Simulation summary

Task: estimate the GGA-PBEsol result for Li2Se2AsPS2 (space group Pm) (2 + 2 superlattice).
Answer: average As nearest-neighbor distance 2.199 angstrom and average P nearest-neighbor distance 2.071 angstrom